crystal  case  method  remark  result
non-crystalline Ga-Zn oxide of metal composition Ga:Zn = 5:1  Ga atom (bonded to 4 O; 3.87 Å from the defect) at an O vacancy with one H 2.1 Å away (charge -1; as H on metal; the missing O was bonded to 3 Ga; the metals nearest to the vacant site are Ga at 1.5 Å, Ga at 1.6 Å, Ga at 2.1 Å, Ga at 3.2 Å and Zn at 3.3 Å)  LAK on r²SCAN geometries  such values missed their lab check; a learned potential made the glass; metals trap two of the electrons  C_Q (e²qQ/h) of ⁷¹Ga 21.1 MHz
reaction Zr(N(CH3)2)4* → Zr(N(CH3)2)3* + N(CH3)2* on Al-terminated D023-ZrAl3(110)  -  harmonic transition-state theory on RPBE//rev-vdW-DF2  -  log10 of the forward rate constant in s⁻¹ at 200 °C 10.0; log10 of the forward rate constant in s⁻¹ at 300 °C 10.5; log10 of the forward rate constant in s⁻¹ at 400 °C 10.8; log₁₀(k_−1/s⁻¹), reverse step, per site with θ = 1 for each reacting adsorbate, T = 300 °C -1.8; log10 of the reaction probability per incident gas molecule at 300 °C -12.5
wurtzite GaN  P(N)–F(N) center, charge +2, Cs symmetry, local vibrational mode: the highest of 4, in a phonon gap  PBEsol at r²SCAN's lattice  its lab check passed, but had no case like this  harmonic frequency calculated in the 72-atom host supercell with one k-point 498 1/cm
rock-salt-structured MgO with Mg-site Cd substitution (1 in 16 f.u.)  stress-free, space group Im-3m  DD-PBE0 on r²SCAN+rVV10 geometries  not checked against measurements  calculated band gap 7.03 eV